Crystal & Symmetry & Case & Method & Work function φ [eV] \\
\hline
ScTa4Ge3 & I4/mcm & (101) surface & r2SCAN meta-GGA & 3.50 \\
Li2Ni2Ga3 (010) surface & #12 & spin-unpolarized & r2SCAN meta-GGA & 3.08 \\